reaction Zr(CH3NCH2)* → Zr* + CH3NCH2* on Al-terminated D023-ZrAl3(110)
functional: rev-vdW-DF2
stretched Zr-N bond length in the TS geometry (bond breaking): 3.55 angstrom
ν_imag of the transition state (magnitude, slab frozen): 65 cm-1
Q_ads^TS (Bader, net): -0.80 e
zero-point energy contribution to the forward activation barrier: -0.01 eV